Calculated properties

Bi₆S₂Se₂Te₅ [C2/m] was studied in rVV10, where its volume equals 33 Å3/atom.
Within GGA-PBEsol, NaAgHgGeSSe3 [P1] is found to have a volume of 26 Å3/atom.
Within r²SCAN, Ge₃C [P3m1] (-0.8% isotropic strain within the (101̄0) plane) is found to have a volume of 17 Å3/atom.
Within HISS, AlPtSr₂ [R3m] (+2% axial strain in the [112̄0] direction) is found to have a volume of 35 Å3/atom.
Within r²SCAN, CsGeO6I [P312] is found to have a volume of 17 Å3/atom.
Within HSE06+D3(BJ), TaHf₂Se₄Te₂ [P3m1] (-0.5% axial strain in the [11̄00] direction) is found to have a volume of 24 Å3/atom.
Within r2SCAN+rVV10, Pb5Sn3 [R3m] is found to have a volume of 39 Å3/atom.
Within PET-OMAD-S (machine-learned potential), stannite-type ZnCu₂SiTe₄ is found to have a volume of 26 Å3/atom.
Within PET-OMAD-S (machine-learned potential), Al₇Pt [P1̄] is found to have a volume of 15 Å3/atom.
Ca2Mg4Te3S3 [C2/m] was studied in LDA, where its volume equals 23 Å3/atom.
Within HSE, AlB₅P₅As [Pm] is found to have a volume of 13 Å3/atom.
Ti₂ZrSi₆ [C222] was studied in r²SCAN, where its volume equals 15 Å3/atom.